DFT results

HfRh (P21/m, No. 11); HSE (remark: doubtful); near-Fermi-level density of states (DOS, window half-width ≈ 0.4 eV) 0.472 states/eV per atom; maximum zone-centre phonon frequency ω_max of the modelled cell 196.9 1/cm